DFT results

RbBO2 (R-3c), electrons / r2SCAN+SOC / Seebeck coefficient at room temperature and a carrier concentration of 1e+18 cm⁻³: -415 μV/K / Seebeck coefficient at room temperature and a carrier concentration of 1e+19 cm⁻³: -224 μV/K / Seebeck coefficient at room temperature and a carrier concentration of 1e+20 cm⁻³: -74 μV/K
Sn<sub>2</sub>CdBeAs<sub>4</sub> (No. 121), electrons in the conduction band / r2SCAN+SOC (remark: The undoped crystal's own electrons and holes change the coefficient by 10 μV/K or more up to 10¹⁸ per cm³ at 600 K and up to 10¹⁹ at 900 K, and the second set's often at heavier doping and lower temperature too. Those values hang on the gap, and on giving electrons and holes the same relaxation time. r2SCAN usually makes a gap too narrow. HSE06 gives these bands a gap of 0.60 eV) / Seebeck coefficient at 900 K and a carrier concentration of 1e+18 cm⁻³: -147 μV/K / Seebeck coefficient at 900 K and a carrier concentration of 1e+19 cm⁻³: -201 μV/K / Seebeck coefficient at 900 K and a carrier concentration of 1e+20 cm⁻³: -119 μV/K
CaV2O5 (Cmcm) / r2SCAN+U and HSE06 / ε(0): 7
Ga<sub>2</sub>Mg<sub>2</sub>Te<sub>5</sub> (No. 164) / r2SCAN+rVV10 and r2SCAN / band center of the strongest IR absorption: 204 1/cm / maximum IR mode intensity: 1232 km/mol / sum of IR intensities: 2399 km/mol / frequency of the highest polar LO mode: 264 1/cm
Hf3ZrO8 (P1) / r2SCAN / root-mean-square displacement of Hf along one axis at 0 K: 0.027 angstrom / root-mean-square displacement of Zr along one axis at 0 K: 0.031 angstrom / root-mean-square displacement of O along one axis at 0 K: 0.052 angstrom
Ca<sub>2</sub>Ba<sub>2</sub>SbAsO (No. 107) / r2SCAN+rVV10 and r2SCAN / maximum thickness-shear-mode (TSM) coupling coefficient k²: 0.6 % / largest thin-film piezoelectric coefficient e<sub>31</sub>,f: 0.26 C m⁻² / maximum energy harvesting figure of merit: 0.4 GPa
MnTe (No. 216) / r2SCAN+rVV10 and PBEsol+U (remark: signs depend on the cell's orientation) / e<sub>14</sub>: 0.03 C m⁻²
YbAuIn (P-62m) / r2SCAN (remark: without LO-TO splitting) / ω<sub>max</sub>(Γ): 139 1/cm
Sr2Mg(BO3)2 (C2/m), holes / HSE06+SOC / Seebeck coefficient at room temperature and a carrier concentration of 1e+18 cm⁻³: 646 μV/K / Seebeck coefficient at room temperature and a carrier concentration of 1e+19 cm⁻³: 448 μV/K / Seebeck coefficient at room temperature and a carrier concentration of 1e+20 cm⁻³: 253 μV/K / Seebeck coefficient at room temperature and a carrier concentration of 1e+21 cm⁻³: 91 μV/K
TaMnSr<sub>2</sub>O<sub>6</sub> (No. 14) / r2SCAN+U / Sr-projected ⟨ω<sub>ph</sub>⟩: 128 1/cm / Mn-projected ⟨ω<sub>ph</sub>⟩: 288 1/cm / Ta-projected ⟨ω<sub>ph</sub>⟩: 184 1/cm / O-projected ⟨ω<sub>ph</sub>⟩: 404 1/cm
La2SiO5 (P21/c), La 3d5/2 core level / HSE06 / BE relative to the VBM: 826.98 eV
BiCoZr (No. 216) / r2SCAN+SOC (remark: The undoped crystal's own electrons and holes change the coefficient by 10 μV/K or more up to 10¹⁹ per cm³ at 900 K, and the second set's often at heavier doping and lower temperature too. Those values hang on the gap, and on giving electrons and holes the same relaxation time. HSE06 gives these bands a gap of 1.24 eV) / Seebeck coefficient α at 600 K without doping: 32 μV/K / Seebeck coefficient α at 900 K without doping: -37 μV/K
CaPdB<sub>2</sub>O<sub>6</sub> (No. 148), at T = 300 K / r2SCAN / size of cubic forces relative to harmonic forces in per cent for classical thermal motion: 14 / 100 × τ<sub>4ph</sub>⁻¹/τ<sub>total</sub>⁻¹ for heat-carrying modes: 5 / wave-like tunneling share of κ<sub>L</sub> in percent: 2
AgB<sub>2</sub>O<sub>4</sub> (No. 122) / r2SCAN and HSE06 / maximum thickness-shear-mode (TSM) coupling coefficient k²: 0.4 % / largest thin-film piezoelectric coefficient e<sub>31</sub>,f: 0.20 C m⁻² / maximum energy harvesting figure of merit: 0.63 GPa
α-Mn<sub>2</sub>GeO<sub>4</sub>, at T = 600 K / r2SCAN+U / size of cubic forces relative to harmonic forces in per cent for classical thermal motion: 23 / 100 × τ<sub>4ph</sub>⁻¹/τ<sub>total</sub>⁻¹ for heat-carrying modes: 18 / wave-like tunneling share of κ<sub>L</sub> in percent: 30
monoclinic ZrO<sub>2</sub>, electrons in the conduction band / r2SCAN+SOC / Seebeck coefficient at room temperature and a carrier concentration of 1e+18 cm⁻³: -619 μV/K / Seebeck coefficient at room temperature and a carrier concentration of 1e+19 cm⁻³: -421 μV/K / Seebeck coefficient at room temperature and a carrier concentration of 1e+20 cm⁻³: -228 μV/K / Seebeck coefficient at room temperature and a carrier concentration of 1e+21 cm⁻³: -76 μV/K